First-principles data

Task: estimate the r2SCAN+U result for Mg15NiO16 [P4/mmm, #123].
Answer: E_hull (compound itself excluded from the hull) 0 meV/atom

Task: estimate the r2SCAN result for SrAuAl3 [I4mm, #107].
Answer: cell volume per atom 21.4 Å3/atom

Task: estimate the r2SCAN+rVV10, with HSE06's ε∞ result for Mn2TeS [Pmn21].
Answer: piezoelectric voltage coefficient g33 along the direction of its maximum 114.2 mV m/N, highest piezoelectric coupling k² for thickness-longitudinal vibration 2.8 %, k²_max (thickness-shear mode) 1.9 % and maximum energy harvesting figure of merit e31,f²/ε 0.5 GPa

Q: What does r2SCAN+rVV10 give for Bi7Te [P-3m1, #164]?
A: The cell volume per atom is 35.3 Å3/atom.

Q: What does r2SCANh give for Ti3SnO7 [P21/m, #11]?
A: The formation energy is -2.96 eV/atom.

Q: What does r2SCAN give for M'-YTaO4 [P2/c, #13]?
A: The κL along the highest-κ direction at 300 K (r2SCAN, BTE) is 7.90 W/mK.

Task: estimate the r2SCAN result for Mg2OS [Pmmn, #59].
Answer: calculated energy gap 3.94 eV

Q: What does G0W0 from r2SCAN give for Zr2S3 [R-3] (start: r²SCAN)?
A: The inelastic lifetime τ of 2 eV electrons in the G0W0 approximation is 2.4 fs, the electron inelastic mean free path λ at 2 eV in the G0W0 approximation is 0.8 nm, the inelastic lifetime τ of 2 eV holes in the G0W0 approximation is 15.9 fs, the hole IMFP at 2 eV (G0W0) is 4.4 nm and the electron inelastic mean free path λ at 5 eV in the G0W0 approximation is 0.5 nm.

Task: estimate the r2SCAN result for La6AgIn3Se14 [P3, #143].
Answer: mass density 6.05 g/cm3, E_hull (compound itself excluded from the hull) 14 meV/atom and E_coh 4.57 eV/atom

Task: estimate the Boltzmann equation in r2SCAN result for Rb6Sn2O7 [P21] (temperature: 300).
Answer: r2SCAN Boltzmann-equation mean phonon linewidth relative to frequency at 300 K 12.90 %

Task: estimate the r2SCAN result for MgAl2Nb4O10 [Pnnm].
Answer: cell volume per atom 11.0 Å3/atom

Task: estimate the HSE06 result for Ca2Mo3O8 [P63mc].
Answer: calculated direct gap Eg^dir 2.78 eV, calculated energy gap including spin-orbit interaction 2.78 eV, mass density 5.08 g/cm3 and E_hull (compound itself excluded from the hull) 20 meV/atom

Q: What does HSE06+D3 give for AgAuInAlTe4 [I-4, #82]?
A: The calculated energy gap is 1.22 eV.

Q: What does r2SCAN give for AgSn3 [Pmmm, #47]?
A: The bulk modulus B is 58 GPa.

Task: estimate the strained cells' levels (r2SCAN, without spin-orbit coupling) result for RhAsSe [P213] (temperature: 600, bands: hse06, carriers: electrons, doping: 19).
Answer: conduction-band deformation potential 4.1 eV

Task: estimate the r2SCAN result for the (010) surface of Ba2LaGaTe3Se2 [Ima2].
Answer: surface energy 0.38 J m⁻²

Q: What does AMSET without the carriers' screening of phonons (r2SCAN's bands fitted to HSE06's, with spin-orbit coupling) give for Au3TaTe4 [P-43m, #215] (temperature: 300, bands: hse06, carriers: holes, doping: 19)?
A: The hole mobility at 300 K (AMSET) is 294 cm² V⁻¹ s⁻¹, the hole drift mobility along the second-best axis at T = 300 K from AMSET is 294 cm² V⁻¹ s⁻¹, the relative contribution of polar optical phonons to hole scattering in the pure crystal at 300 K is 94 %, the hole POP scattering rate at 300 K (undoped crystal) is 16.5 per ps, the μh (p = 10¹⁹ cm⁻³, 300 K, AMSET) is 177 cm² V⁻¹ s⁻¹ and the hole conductivity σp from AMSET (10¹⁹ holes/cm³, 300 K) is 284 S/cm.

Q: What does Meep, on r2SCAN with the gap of HSE06 give for LaGd4Y3O8Te2F4 [P4mm] (gap: HSE06, wavelength: 193, period: 100, width: 30, height: 150)?
A: The wire-grid extinction ratio (ER) at λ = 193 nm is 49.2 dB and the wire-grid transmittance T at λ = 193 nm is 28 %.

Task: estimate the r2SCAN result for ZnGaAsS [Pmm2].
Answer: mass density 4.75 g/cm3, E_hull (compound itself excluded from the hull) 24 meV/atom and E_coh 3.23 eV/atom

Q: What does r2SCAN+U give for GeV2O7 [C2/c, #15]?
A: The formation energy is -2.14 eV/atom.

Task: estimate the HSE06 result for ZrSnSi2Se6 [P-31c, #163].
Answer: calculated direct gap Eg^dir 1.71 eV

Q: What does r2SCAN+rVV10 give for the (01-18) surface of BiSiSe2 [R-3m]?
A: The surface energy is 0.32 J m⁻².

Q: What does r2SCAN+rVV10 give for V2O5 [P42/mbc]?
A: The total magnetic moment per atom is 0.00 μB per atom.

Q: What does r2SCAN give for YWC2 [Pnma]?
A: The cell volume per atom is 13.0 Å3/atom.